Computed values

Crystal; Space group; Method; Heat of formation [eV per atom]
InPd4BiSb2; Cc; PET-OMat-S (machine-learned potential); -0.41
KBaBi; F-43m, #216; DFT-r2SCAN; -0.89